First-principles data

* LiSi<sub>2</sub>N<sub>3</sub> (Cmc2<sub>1</sub>, #36): r2SCAN with HSE06 band edges p-type limit of E<sub>F</sub> − E<sub>V</sub> 0.77 eV, n-type doping limit below the CBM 1.74 eV